Relaxed structures from a DFT study of these cases:
- bis(ethylcyclopentadienyl)ruthenium adsorbed on a full inhibitor layer of phenylphosphonic acid (bound by PhPO3H2 → PC6H6O3* + ½ H2; 4.5 per nm²) on bare TiN(100)
- the reaction Ru(EtCp)2 → C14H17Ru* + H* (by C-H scission, on the surface's metal atoms; Ru(EtCp)2 = bis(ethylcyclopentadienyl)ruthenium) at a full inhibitor layer of phenylphosphonic acid (bound by PhPO3H2 → PC6H6O3* + ½ H2; 4.5 per nm²) on bare TiN(100)
- the reaction [C6H5O3P]H* + Ru(EtCp)2 → [C6H5O3P]Ru(EtCp)* + EtCpH (Ru(EtCp)2 = bis(ethylcyclopentadienyl)ruthenium) at a full inhibitor layer of phenylphosphonic acid (bound by PhPO3H2 → PC6H6O3* + ½ H2; 4.5 per nm²) on bare TiN(100)
- bis(ethylcyclopentadienyl)ruthenium adsorbed on a full inhibitor layer of phenylphosphonic acid (bound by PhPO3H2 → PC6H6O3* + ½ H2; 4.5 per nm²), less one molecule per cell, on bare TiN(100)
- the reaction [C6H5O3P]H* + Ru(EtCp)2 → [C6H5O3P]Ru(EtCp)* + EtCpH (Ru(EtCp)2 = bis(ethylcyclopentadienyl)ruthenium) at a full inhibitor layer of phenylphosphonic acid (bound by PhPO3H2 → PC6H6O3* + ½ H2; 4.5 per nm²), less one molecule per cell, on bare TiN(100)

They can include metastable forms and reference structures, such as a clean host or a free molecule. Learned potentials proposed many of the starting structures, and made any amorphous part.

A slab (C62H66N80O24P8RuTi80), relaxed in r2SCAN+rVV10 with the first 80 atoms held:
321
Lattice="13.3585 0 0 0 13.3585 0 0 0 32.5" pbc="T T F"
N 0 0 6
N 6.679 0 6
Ti 4.676 0.668 6
Ti 11.355 0.668 6
N 2.672 1.336 6
N 9.351 1.336 6
Ti 0.668 2.004 6
Ti 7.347 2.004 6
N 5.343 2.672 6
N 12.023 2.672 6
Ti 3.34 3.34 6
Ti 10.019 3.34 6
N 1.336 4.008 6
N 8.015 4.008 6
Ti 6.011 4.676 6
Ti 12.691 4.676 6
N 4.008 5.343 6
N 10.687 5.343 6
Ti 2.004 6.011 6
Ti 8.683 6.011 6
N 0 6.679 6
N 6.679 6.679 6
Ti 4.676 7.347 6
Ti 11.355 7.347 6
N 2.672 8.015 6
N 9.351 8.015 6
Ti 0.668 8.683 6
Ti 7.347 8.683 6
N 5.343 9.351 6
N 12.023 9.351 6
Ti 3.34 10.019 6
Ti 10.019 10.019 6
N 1.336 10.687 6
N 8.015 10.687 6
Ti 6.011 11.355 6
Ti 12.691 11.355 6
N 4.008 12.023 6
N 10.687 12.023 6
Ti 2.004 12.691 6
Ti 8.683 12.691 6
Ti 0 0 8.112
Ti 6.679 0 8.112
N 4.676 0.668 8.112
N 11.355 0.668 8.112
Ti 2.672 1.336 8.112
Ti 9.351 1.336 8.112
N 0.668 2.004 8.112
N 7.347 2.004 8.112
Ti 5.343 2.672 8.112
Ti 12.023 2.672 8.112
N 3.34 3.34 8.112
N 10.019 3.34 8.112
Ti 1.336 4.008 8.112
Ti 8.015 4.008 8.112
N 6.011 4.676 8.112
N 12.691 4.676 8.112
Ti 4.008 5.343 8.112
Ti 10.687 5.343 8.112
N 2.004 6.011 8.112
N 8.683 6.011 8.112
Ti 0 6.679 8.112
Ti 6.679 6.679 8.112
N 4.676 7.347 8.112
N 11.355 7.347 8.112
Ti 2.672 8.015 8.112
Ti 9.351 8.015 8.112
N 0.668 8.683 8.112
N 7.347 8.683 8.112
Ti 5.343 9.351 8.112
Ti 12.023 9.351 8.112
N 3.34 10.019 8.112
N 10.019 10.019 8.112
Ti 1.336 10.687 8.112
Ti 8.015 10.687 8.112
N 6.011 11.355 8.112
N 12.691 11.355 8.112
Ti 4.008 12.023 8.112
Ti 10.687 12.023 8.112
N 2.004 12.691 8.112
N 8.683 12.691 8.112
N 6.684 0.001 10.244
Ti 4.678 0.68 10.218
Ti 7.359 1.999 10.229
N 5.348 2.667 10.249
Ti 3.335 3.325 10.213
Ti 6.028 4.654 10.215
Ti 12.687 4.672 10.229
N 4.007 5.339 10.232
Ti 1.977 6 10.217
Ti 8.685 6.011 10.232
N 6.682 6.674 10.225
Ti 4.692 7.343 10.207
Ti 11.341 7.341 10.235
N 2.668 8.011 10.229
Ti 0.646 8.692 10.209
Ti 7.366 8.679 10.213
N 5.343 9.356 10.232
Ti 3.319 10.028 10.213
Ti 10.026 10.024 10.235
N 8.024 10.687 10.24
Ti 6.036 11.361 10.208
Ti 12.692 11.361 10.241
N 4.007 12.027 10.235
Ti 1.981 12.705 10.221
Ti 8.694 12.694 10.228
N -0.001 0.004 10.283
Ti 11.369 0.668 10.251
N 2.667 1.335 10.253
N 9.361 1.336 10.271
Ti 0.662 2.011 10.253
N 12.02 2.673 10.273
Ti 10.015 3.339 10.252
N 1.335 4.005 10.263
N 8.02 4.005 10.27
N 10.683 5.34 10.273
N 13.349 6.681 10.25
N 9.353 8.017 10.271
N 12.016 9.352 10.262
N 1.331 10.69 10.25
N 10.692 12.026 10.274
Ti 4.012 5.342 12.216
Ti 2.681 8.013 12.208
Ti 5.335 9.353 12.219
Ti 4.011 12.025 12.218
N 4.662 0.651 12.291
N 11.379 0.675 12.328
N 7.359 2.008 12.299
Ti 5.345 2.636 12.343
N 3.369 3.349 12.277
N 9.995 3.332 12.341
N 5.979 4.664 12.275
N 12.71 4.687 12.289
N 2.018 6.03 12.343
N 8.682 6.021 12.311
Ti 6.653 6.688 12.291
N 11.319 7.343 12.3
N 4.657 7.354 12.335
N 0.694 8.682 12.266
N 7.321 8.679 12.288
N 10.03 10.023 12.315
Ti 8.007 10.693 12.329
N 5.995 11.343 12.317
N 12.68 11.35 12.319
N 2.037 12.691 12.292
N 8.679 12.679 12.309
Ti 9.344 1.329 12.383
Ti 2.663 1.359 12.352
N 0.662 2.009 12.353
Ti 12.037 2.678 12.384
Ti 1.363 4.041 12.39
Ti 7.991 4.016 12.399
Ti 10.665 5.355 12.417
Ti 0.005 6.665 12.361
Ti 9.328 8.024 12.395
Ti 12.016 9.356 12.38
N 3.353 10.013 12.357
Ti 1.36 10.661 12.375
Ti 10.691 12.029 12.395
Ti 0.03 13.341 12.443
Ti 6.686 13.333 12.351
O 6.641 0.1 14.325
O 6.579 6.546 14.325
O 13.199 6.818 14.326
O 2.609 1.607 14.43
O 1.686 3.985 14.411
O 7.706 4.28 14.42
O 10.776 5.182 14.425
O 12.179 9.155 14.358
O 8.037 10.568 14.361
O 1.268 10.742 14.353
O 9.427 1.09 14.47
O 5.424 2.322 14.463
O 11.964 2.95 14.466
O 9.077 8.252 14.527
O 10.627 12.24 14.514
O 0.295 13.075 14.458
H 2.051 7.336 14.992
H 6.535 7.806 14.968
H 3.593 0.701 15.06
P 5.72 0.975 15.141
H 5.297 3.673 15.105
P 6.774 5.247 15.112
H 9.555 2.406 15.195
H 13.147 2.445 15.245
P 1.925 2.728 15.229
P 12.659 7.962 15.168
P 8.115 9.261 15.157
P 0.609 11.797 15.232
H 8.118 11.827 15.216
P 11.085 3.945 15.257
O 5.336 4.662 15.328
O 6.636 8.769 15.299
P 9.751 13.209 15.325
O 4.4 0.16 15.359
H 11.846 11.577 15.374
H 10.597 7.693 15.598
H 3.353 10.996 15.607
O 9.792 3.229 15.728
O 0.589 2.207 15.817
O 12.641 11.333 15.928
O 8.478 12.51 15.856
H 0.223 5.313 16.049
C 1.912 7.809 15.959
H 12.377 0.833 16.067
H 9.391 5.99 16.136
O 11.442 7.539 16.077
H 7.437 3.059 16.297
C 0.638 8.26 16.322
H 10.666 10 16.295
H 2.782 5.193 16.478
H 3.957 7.544 16.555
C 2.991 11.361 16.56
C 2.802 3.068 16.748
C 7.346 5.745 16.729
C 1.701 11.878 16.66
C 6.357 1.272 16.791
C 11.811 4.387 16.839
C 2.972 7.891 16.85
C 8.612 9.655 16.825
C 10.479 0.323 16.894
C 13.021 5.073 16.944
C 8.678 6.093 16.944
C 11.781 0.798 16.964
C 7.109 2.405 17.091
C 9.935 10.008 17.092
C 2.988 4.382 17.165
H 2.881 0.992 17.338
C 3.041 2.019 17.642
H 5.395 5.577 17.596
C 0.439 8.798 17.591
H 6.644 9.396 17.638
H 4.783 10.831 17.597
H 5.457 12.859 17.584
C 3.794 11.267 17.687
C 6.035 0.381 17.814
C 6.42 5.876 17.765
C 7.665 9.693 17.848
H 10.198 3.486 17.93
H 12.811 9.139 17.879
C 1.221 12.267 17.913
C 11.116 4.051 18.003
H 0.198 12.596 18.011
H 8.719 13.182 18.026
C 9.729 0.204 18.067
C 2.757 8.403 18.124
C 12.329 1.185 18.179
H 13.331 1.596 18.202
C 0.137 5.457 18.19
C 9.08 6.568 18.187
H 1.062 6.013 18.261
H 10.115 6.85 18.34
C 7.465 2.684 18.405
C 10.307 10.382 18.372
C 3.398 4.647 18.465
C 1.496 8.857 18.491
H 8.02 3.588 18.626
H 11.33 10.685 18.563
H 3.506 5.675 18.79
H 3.579 8.461 18.829
C 3.463 2.291 18.935
C 3.332 11.711 18.92
C 6.825 6.342 19.007
C 2.04 12.21 19.032
C 6.416 0.643 19.122
C 8.043 10.073 19.129
C 11.603 4.424 19.247
C 8.155 6.689 19.218
C 10.292 0.551 19.287
C 11.59 1.044 19.347
C 12.788 5.14 19.344
C 7.105 1.813 19.425
C 3.639 3.606 19.35
C 9.363 10.413 19.394
H 1.339 9.268 19.481
H 3.65 1.47 19.617
H 6.102 6.427 19.812
H 3.97 11.643 19.795
H 7.307 10.088 19.927
H 6.153 13.302 19.908
H 12.701 8.121 20.025
H 1.657 12.536 19.993
H 11.051 4.149 20.14
H 9.705 0.44 20.192
H 8.472 7.076 20.179
H 12.02 1.337 20.299
H 13.158 5.453 20.315
H 3.96 3.818 20.364
H 9.661 10.704 20.394
H 12.552 11.257 20.399
H 7.376 2.037 20.45
H 1.551 6.936 20.678
H 3.309 6.886 20.827
C 12.012 8.359 20.822
H 10.745 6.521 20.908
H 0.522 10.439 21.187
C 10.967 7.506 21.287
C 12.85 10.775 21.34
C 2.373 6.705 21.358
H 2.328 5.639 21.589
C 11.978 9.579 21.571
C 10.275 8.191 22.331
H 0.145 12.621 22.265
H 2.383 8.617 22.356
C 10.898 9.466 22.508
C 12.804 11.806 22.458
H 11.808 12.244 22.548
C 2.297 7.556 22.616
H 0.339 5.304 22.884
H 9.436 7.811 22.895
Ru 12.347 7.9 22.931
H 10.606 10.215 23.229
H 3.163 7.332 23.254
C 1.057 7.359 23.43
H 13.062 11.352 23.418
C 0.228 6.191 23.49
C 0.551 8.283 24.399
C 12.585 6.396 24.488
H 0.966 9.259 24.605
H 11.81 5.696 24.762
C 12.785 7.692 25.053
H 12.19 8.145 25.831

A slab (C62H66N80O24P8RuTi80), relaxed in r2SCAN+rVV10 with the first 80 atoms held:
321
Lattice="13.3585 0 0 0 13.3585 0 0 0 32.5" pbc="T T F"
N 0 0 6
N 6.679 0 6
Ti 4.676 0.668 6
Ti 11.355 0.668 6
N 2.672 1.336 6
N 9.351 1.336 6
Ti 0.668 2.004 6
Ti 7.347 2.004 6
N 5.343 2.672 6
N 12.023 2.672 6
Ti 3.34 3.34 6
Ti 10.019 3.34 6
N 1.336 4.008 6
N 8.015 4.008 6
Ti 6.011 4.676 6
Ti 12.691 4.676 6
N 4.008 5.343 6
N 10.687 5.343 6
Ti 2.004 6.011 6
Ti 8.683 6.011 6
N 0 6.679 6
N 6.679 6.679 6
Ti 4.676 7.347 6
Ti 11.355 7.347 6
N 2.672 8.015 6
N 9.351 8.015 6
Ti 0.668 8.683 6
Ti 7.347 8.683 6
N 5.343 9.351 6
N 12.023 9.351 6
Ti 3.34 10.019 6
Ti 10.019 10.019 6
N 1.336 10.687 6
N 8.015 10.687 6
Ti 6.011 11.355 6
Ti 12.691 11.355 6
N 4.008 12.023 6
N 10.687 12.023 6
Ti 2.004 12.691 6
Ti 8.683 12.691 6
Ti 0 0 8.112
Ti 6.679 0 8.112
N 4.676 0.668 8.112
N 11.355 0.668 8.112
Ti 2.672 1.336 8.112
Ti 9.351 1.336 8.112
N 0.668 2.004 8.112
N 7.347 2.004 8.112
Ti 5.343 2.672 8.112
Ti 12.023 2.672 8.112
N 3.34 3.34 8.112
N 10.019 3.34 8.112
Ti 1.336 4.008 8.112
Ti 8.015 4.008 8.112
N 6.011 4.676 8.112
N 12.691 4.676 8.112
Ti 4.008 5.343 8.112
Ti 10.687 5.343 8.112
N 2.004 6.011 8.112
N 8.683 6.011 8.112
Ti 0 6.679 8.112
Ti 6.679 6.679 8.112
N 4.676 7.347 8.112
N 11.355 7.347 8.112
Ti 2.672 8.015 8.112
Ti 9.351 8.015 8.112
N 0.668 8.683 8.112
N 7.347 8.683 8.112
Ti 5.343 9.351 8.112
Ti 12.023 9.351 8.112
N 3.34 10.019 8.112
N 10.019 10.019 8.112
Ti 1.336 10.687 8.112
Ti 8.015 10.687 8.112
N 6.011 11.355 8.112
N 12.691 11.355 8.112
Ti 4.008 12.023 8.112
Ti 10.687 12.023 8.112
N 2.004 12.691 8.112
N 8.683 12.691 8.112
N 6.684 0.001 10.243
Ti 4.678 0.68 10.218
Ti 7.358 1.999 10.229
N 5.347 2.668 10.25
Ti 3.335 3.325 10.214
Ti 6.029 4.654 10.216
Ti 12.686 4.672 10.229
N 4.007 5.339 10.233
Ti 1.977 6 10.217
Ti 8.685 6.01 10.233
N 6.682 6.674 10.226
Ti 4.692 7.344 10.207
Ti 11.341 7.341 10.236
N 2.669 8.011 10.229
Ti 0.647 8.692 10.208
Ti 7.365 8.679 10.214
N 5.343 9.356 10.232
Ti 3.32 10.028 10.214
Ti 10.025 10.024 10.234
N 8.024 10.688 10.238
Ti 6.035 11.361 10.208
Ti 12.693 11.362 10.24
N 4.007 12.027 10.235
Ti 1.981 12.705 10.222
Ti 8.694 12.694 10.227
N -0.001 0.005 10.283
Ti 11.369 0.668 10.251
N 2.667 1.335 10.253
N 9.36 1.336 10.271
Ti 0.662 2.011 10.253
N 12.021 2.673 10.273
Ti 10.015 3.339 10.253
N 1.334 4.005 10.263
N 8.021 4.004 10.27
N 10.683 5.341 10.273
N 13.349 6.681 10.251
N 9.353 8.016 10.271
N 12.015 9.353 10.26
N 1.332 10.691 10.25
N 10.692 12.026 10.273
Ti 4.011 5.343 12.216
Ti 2.681 8.013 12.208
Ti 5.336 9.352 12.221
Ti 4.011 12.025 12.219
N 4.662 0.651 12.291
N 11.379 0.675 12.329
N 7.359 2.007 12.3
Ti 5.345 2.637 12.345
N 3.369 3.349 12.277
N 9.996 3.332 12.342
N 5.979 4.663 12.277
N 12.711 4.688 12.29
N 2.019 6.031 12.343
N 8.683 6.021 12.312
Ti 6.653 6.686 12.293
N 11.319 7.344 12.301
N 4.658 7.354 12.336
N 0.694 8.682 12.266
N 7.321 8.679 12.286
N 10.029 10.023 12.314
Ti 8.007 10.695 12.327
N 5.995 11.343 12.316
N 12.68 11.351 12.318
N 2.036 12.691 12.293
N 8.679 12.679 12.309
Ti 9.344 1.328 12.383
Ti 2.663 1.36 12.353
N 0.663 2.01 12.354
Ti 12.037 2.678 12.384
Ti 1.363 4.042 12.39
Ti 7.992 4.015 12.4
Ti 10.667 5.356 12.417
Ti 0.006 6.666 12.361
Ti 9.326 8.025 12.394
Ti 12.015 9.357 12.377
N 3.353 10.013 12.358
Ti 1.359 10.662 12.375
Ti 10.691 12.029 12.394
Ti 0.03 13.341 12.444
Ti 6.686 13.334 12.351
O 6.64 0.097 14.324
O 6.579 6.537 14.328
O 13.201 6.829 14.327
O 2.61 1.612 14.432
O 1.688 3.989 14.412
O 7.71 4.276 14.421
O 10.781 5.18 14.425
O 12.177 9.164 14.354
O 8.033 10.573 14.358
O 1.264 10.742 14.353
O 9.428 1.088 14.472
O 5.424 2.32 14.464
O 11.967 2.948 14.465
O 9.067 8.254 14.526
O 10.625 12.236 14.513
O 0.294 13.076 14.461
H 2.059 7.341 15.017
H 6.52 7.803 14.955
H 3.591 0.7 15.06
P 5.718 0.971 15.14
H 5.305 3.668 15.117
P 6.782 5.242 15.119
P 8.098 9.261 15.148
H 9.559 2.404 15.198
H 13.15 2.445 15.245
P 1.928 2.733 15.232
P 12.659 7.974 15.165
P 0.607 11.797 15.234
H 8.115 11.829 15.216
P 11.089 3.943 15.257
O 6.615 8.773 15.267
P 9.752 13.206 15.325
O 4.397 0.156 15.356
O 5.348 4.654 15.351
H 11.845 11.574 15.375
H 10.595 7.709 15.594
H 3.344 10.978 15.603
O 9.798 3.227 15.732
O 0.592 2.212 15.821
O 12.639 11.334 15.931
O 8.477 12.508 15.857
H 0.225 5.318 16.039
C 1.906 7.812 15.984
H 12.373 0.841 16.066
H 9.401 6.006 16.101
O 11.44 7.552 16.073
H 7.447 3.045 16.297
C 0.631 8.273 16.326
H 10.631 10.012 16.32
H 2.786 5.198 16.494
H 3.938 7.526 16.616
C 2.988 11.345 16.557
C 7.37 5.742 16.731
C 1.701 11.873 16.66
C 6.355 1.265 16.791
C 2.803 3.072 16.753
C 11.818 4.389 16.836
C 8.573 9.644 16.824
C 10.48 0.317 16.895
C 13.024 5.083 16.936
C 8.703 6.1 16.922
C 2.95 7.88 16.895
C 11.78 0.801 16.964
C 7.116 2.391 17.09
C 9.891 10.003 17.11
C 2.99 4.383 17.177
H 2.88 0.993 17.333
C 3.04 2.019 17.643
H 5.438 5.548 17.637
C 0.416 8.81 17.592
H 6.6 9.36 17.612
H 4.779 10.803 17.589
H 5.441 12.858 17.584
C 3.794 11.245 17.682
C 6.027 0.376 17.814
C 6.463 5.856 17.786
C 7.615 9.661 17.837
H 10.212 3.485 17.935
H 12.787 9.168 17.857
C 1.23 12.269 17.914
C 11.126 4.057 18.004
H 0.209 12.607 18.015
H 8.726 13.16 18.029
C 9.733 0.19 18.069
C 12.326 1.191 18.178
H 13.325 1.61 18.2
C 0.136 5.485 18.178
H 1.056 6.049 18.244
C 9.127 6.569 18.16
C 2.715 8.38 18.171
H 10.163 6.856 18.295
C 7.476 2.666 18.405
C 10.248 10.358 18.4
C 3.399 4.641 18.479
C 1.452 8.846 18.516
H 8.039 3.566 18.625
H 11.268 10.661 18.606
H 3.511 5.669 18.809
C 3.458 2.283 18.938
H 3.523 8.416 18.893
C 3.339 11.693 18.916
C 6.891 6.318 19.022
C 2.051 12.205 19.03
C 6.411 0.634 19.121
C 7.978 10.024 19.128
C 11.608 4.448 19.244
C 8.223 6.675 19.21
C 10.296 0.541 19.289
C 11.589 1.046 19.347
C 12.784 5.179 19.334
C 7.11 1.798 19.424
C 3.636 3.595 19.36
C 9.293 10.366 19.412
H 1.274 9.236 19.511
H 3.642 1.459 19.616
H 6.186 6.391 19.843
H 3.978 11.621 19.79
H 12.415 8.264 19.865
H 7.234 10.021 19.917
H 6.143 13.295 19.907
H 1.676 12.537 19.992
H 11.056 4.179 20.138
H 9.711 0.425 20.195
H 8.555 7.054 20.17
H 12.017 1.343 20.298
H 13.142 5.518 20.301
H 7.384 2.02 20.45
H 3.955 3.801 20.376
H 9.578 10.636 20.423
H 0.1 10.683 20.605
H 11.918 11.504 20.562
H 1.804 6.409 20.805
C 11.881 8.429 20.788
H 4.265 6.258 21.134
H 10.811 6.487 21.06
H 2.466 8.001 21.11
C 12.577 10.911 21.211
C 11.023 7.482 21.42
C 2.278 7.028 21.571
C 11.889 9.631 21.568
C 3.606 6.396 21.995
H 0.151 12.661 22.085
C 12.975 11.765 22.408
H 3.442 5.42 22.455
C 10.49 8.088 22.596
H 4.123 7.024 22.722
C 1.357 7.208 22.732
C 11.022 9.41 22.687
Ru 12.662 7.972 22.774
H 0.331 5.227 22.905
H 12.099 12.094 22.97
H 0.258 11.202 23.089
C 0.493 6.219 23.301
H 9.803 7.631 23.292
H 1.857 9.27 23.435
H 10.803 10.123 23.467
C 1.296 8.359 23.581
C 13.26 6.757 24.483
C 0.398 8.085 24.657
H 12.567 6.25 25.135
H 0.15 8.754 25.466

A slab (C48H48N80O24P8Ti80), relaxed in r2SCAN+rVV10 with the first 80 atoms held:
288
Lattice="13.3585 0 0 0 13.3585 0 0 0 27.5" pbc="T T F"
N 0 0 6
N 6.679 0 6
Ti 4.676 0.668 6
Ti 11.355 0.668 6
N 2.672 1.336 6
N 9.351 1.336 6
Ti 0.668 2.004 6
Ti 7.347 2.004 6
N 5.343 2.672 6
N 12.023 2.672 6
Ti 3.34 3.34 6
Ti 10.019 3.34 6
N 1.336 4.008 6
N 8.015 4.008 6
Ti 6.011 4.676 6
Ti 12.691 4.676 6
N 4.008 5.343 6
N 10.687 5.343 6
Ti 2.004 6.011 6
Ti 8.683 6.011 6
N 0 6.679 6
N 6.679 6.679 6
Ti 4.676 7.347 6
Ti 11.355 7.347 6
N 2.672 8.015 6
N 9.351 8.015 6
Ti 0.668 8.683 6
Ti 7.347 8.683 6
N 5.343 9.351 6
N 12.023 9.351 6
Ti 3.34 10.019 6
Ti 10.019 10.019 6
N 1.336 10.687 6
N 8.015 10.687 6
Ti 6.011 11.355 6
Ti 12.691 11.355 6
N 4.008 12.023 6
N 10.687 12.023 6
Ti 2.004 12.691 6
Ti 8.683 12.691 6
Ti 0 0 8.112
Ti 6.679 0 8.112
N 4.676 0.668 8.112
N 11.355 0.668 8.112
Ti 2.672 1.336 8.112
Ti 9.351 1.336 8.112
N 0.668 2.004 8.112
N 7.347 2.004 8.112
Ti 5.343 2.672 8.112
Ti 12.023 2.672 8.112
N 3.34 3.34 8.112
N 10.019 3.34 8.112
Ti 1.336 4.008 8.112
Ti 8.015 4.008 8.112
N 6.011 4.676 8.112
N 12.691 4.676 8.112
Ti 4.008 5.343 8.112
Ti 10.687 5.343 8.112
N 2.004 6.011 8.112
N 8.683 6.011 8.112
Ti 0 6.679 8.112
Ti 6.679 6.679 8.112
N 4.676 7.347 8.112
N 11.355 7.347 8.112
Ti 2.672 8.015 8.112
Ti 9.351 8.015 8.112
N 0.668 8.683 8.112
N 7.347 8.683 8.112
Ti 5.343 9.351 8.112
Ti 12.023 9.351 8.112
N 3.34 10.019 8.112
N 10.019 10.019 8.112
Ti 1.336 10.687 8.112
Ti 8.015 10.687 8.112
N 6.011 11.355 8.112
N 12.691 11.355 8.112
Ti 4.008 12.023 8.112
Ti 10.687 12.023 8.112
N 2.004 12.691 8.112
N 8.683 12.691 8.112
N 6.684 0.001 10.243
Ti 4.677 0.68 10.218
Ti 7.358 1.999 10.228
N 5.347 2.667 10.25
Ti 3.335 3.326 10.213
Ti 6.028 4.654 10.215
Ti 12.687 4.673 10.23
N 4.006 5.339 10.232
Ti 1.975 6 10.216
Ti 8.685 6.011 10.233
N 6.682 6.674 10.226
Ti 4.692 7.343 10.206
Ti 11.343 7.341 10.237
N 2.668 8.011 10.228
Ti 0.646 8.692 10.208
Ti 7.365 8.679 10.214
N 5.343 9.356 10.232
Ti 3.319 10.028 10.213
Ti 10.026 10.024 10.235
N 8.024 10.687 10.24
Ti 6.036 11.361 10.208
Ti 12.693 11.361 10.241
N 4.007 12.027 10.235
Ti 1.98 12.705 10.221
Ti 8.693 12.693 10.228
N -0.001 0.005 10.283
Ti 11.37 0.668 10.251
N 2.667 1.336 10.253
N 9.36 1.335 10.269
Ti 0.661 2.011 10.253
N 12.02 2.674 10.273
Ti 10.015 3.339 10.251
N 1.334 4.005 10.263
N 8.02 4.005 10.269
N 10.683 5.341 10.273
N 13.349 6.681 10.253
N 9.353 8.016 10.27
N 12.015 9.353 10.262
N 1.332 10.691 10.25
N 10.692 12.027 10.273
Ti 4.011 5.343 12.216
Ti 2.681 8.012 12.206
Ti 5.335 9.352 12.219
Ti 4.011 12.025 12.218
N 4.661 0.651 12.289
N 11.379 0.675 12.328
N 7.358 2.007 12.299
Ti 5.345 2.636 12.344
N 3.369 3.349 12.276
N 9.995 3.332 12.339
N 5.978 4.664 12.276
N 12.711 4.689 12.292
N 2.019 6.031 12.342
N 8.682 6.021 12.311
Ti 6.652 6.688 12.293
N 11.321 7.343 12.306
N 4.657 7.354 12.335
N 0.694 8.684 12.264
N 7.32 8.679 12.29
N 10.029 10.024 12.314
Ti 8.006 10.692 12.33
N 5.995 11.343 12.317
N 12.68 11.351 12.319
N 2.037 12.691 12.292
N 8.678 12.678 12.309
Ti 9.342 1.329 12.381
Ti 2.662 1.36 12.352
N 0.662 2.01 12.354
Ti 12.036 2.676 12.384
Ti 1.362 4.043 12.389
Ti 7.991 4.015 12.398
Ti 10.667 5.355 12.416
Ti 0.006 6.669 12.371
Ti 9.327 8.024 12.388
Ti 12.015 9.358 12.382
N 3.353 10.013 12.357
Ti 1.36 10.661 12.376
Ti 10.69 12.03 12.393
Ti 0.032 13.34 12.445
Ti 6.686 13.333 12.35
O 6.636 0.094 14.324
O 6.577 6.541 14.329
O 13.227 6.851 14.341
O 2.61 1.613 14.428
O 1.687 3.99 14.409
O 7.704 4.275 14.419
O 10.775 5.172 14.417
O 12.173 9.169 14.357
O 8.037 10.566 14.366
O 1.27 10.735 14.356
O 9.418 1.093 14.464
O 5.417 2.315 14.463
O 11.958 2.941 14.464
O 9.079 8.252 14.529
O 10.626 12.246 14.512
O 0.307 13.071 14.46
H 6.541 7.799 14.975
H 3.582 0.693 15.054
P 5.708 0.965 15.137
H 5.298 3.667 15.112
P 6.775 5.241 15.115
H 9.544 2.41 15.194
H 13.146 2.441 15.241
P 1.926 2.733 15.227
H 2.067 7.482 15.174
P 12.62 7.967 15.175
P 8.119 9.26 15.164
P 0.613 11.792 15.235
H 8.117 11.832 15.218
O 4.389 0.145 15.345
P 11.081 3.938 15.255
O 5.34 4.654 15.34
O 6.644 8.761 15.312
P 9.749 13.216 15.321
H 11.848 11.586 15.367
H 10.53 7.702 15.505
H 3.348 10.961 15.629
O 9.788 3.227 15.732
O 0.59 2.209 15.813
O 12.639 11.338 15.925
O 8.479 12.513 15.857
H 0.229 5.288 16.015
O 11.361 7.518 16.006
H 12.386 0.812 16.059
H 9.391 5.997 16.088
C 1.824 7.892 16.149
H 7.428 3.039 16.303
H 10.665 10.044 16.305
C 0.506 8.271 16.424
H 2.813 5.198 16.487
C 2.983 11.328 16.58
C 2.8 3.07 16.748
C 7.362 5.736 16.728
C 1.698 11.861 16.67
C 6.336 1.258 16.791
C 11.813 4.389 16.828
C 8.617 9.66 16.833
C 10.476 0.342 16.884
C 13.031 5.063 16.916
C 8.697 6.091 16.912
H 3.82 7.687 16.906
C 11.785 0.8 16.953
C 7.093 2.386 17.095
C 2.799 7.979 17.13
C 9.931 10.044 17.101
C 3.004 4.38 17.171
H 2.844 0.991 17.329
C 3.019 2.015 17.639
H 5.435 5.551 17.64
H 6.656 9.361 17.648
H 4.762 10.779 17.631
H 5.417 12.85 17.578
C 0.18 8.743 17.692
C 3.777 11.225 17.713
C 6.002 0.368 17.811
C 6.462 5.852 17.786
H 10.193 3.526 17.939
H 12.513 9.008 17.914
C 7.669 9.68 17.856
C 1.215 12.258 17.918
C 11.119 4.079 18
H 0.195 12.6 18.008
H 8.701 13.249 18.013
C 9.716 0.258 18.053
C 9.129 6.553 18.149
C 12.329 1.203 18.165
H 13.336 1.601 18.187
C 0.158 5.456 18.153
H 1.088 6.003 18.212
H 10.167 6.833 18.276
C 7.444 2.661 18.411
C 2.46 8.439 18.4
C 10.292 10.445 18.378
C 3.413 4.632 18.474
H 8.007 3.559 18.636
H 11.304 10.785 18.566
C 1.155 8.826 18.677
H 3.535 5.657 18.807
C 3.438 2.273 18.935
C 3.309 11.673 18.942
C 6.898 6.303 19.024
C 2.022 12.188 19.044
C 6.377 0.627 19.121
C 8.036 10.077 19.136
C 11.616 4.466 19.236
C 8.233 6.651 19.206
H 3.22 8.504 19.171
C 10.275 0.622 19.27
C 11.58 1.097 19.329
C 12.811 5.166 19.315
C 7.072 1.792 19.428
C 3.633 3.583 19.356
C 9.346 10.458 19.398
H 3.606 1.447 19.614
H 0.894 9.187 19.665
H 6.196 6.373 19.849
H 3.937 11.595 19.823
H 7.298 10.079 19.93
H 6.103 13.288 19.905
H 1.634 12.513 20.004
H 11.06 4.22 20.135
H 9.68 0.541 20.173
H 8.575 7.011 20.17
H 12.007 1.405 20.277
H 13.2 5.484 20.276
H 3.95 3.785 20.373
H 9.629 10.783 20.392
H 7.339 2.013 20.455
